DFT results

Task: estimate the PBEsol ΔSCF on r2SCAN+rVV10 geometries result for a surface Hf atom (bonded to 6 O, and to O of the adsorbate; 2.3 Å below the adsorbate-free surface's top heavy atom; one of 2 alike) beside intact adsorbed butanal on OH-terminated amorphous HfO2 (6.7 OH nm⁻²) (surface concentration Γ = 0.84 nm⁻²) (remark: its lab check passed, but had no case like this; one small patch, and a learned potential made the glass; a bond of the surface opens; less sure for a transition metal in a compound).
Answer: binding energy offset of the hafnium 4f7/2 photoemission peak from the substrate's own peak 0.42 eV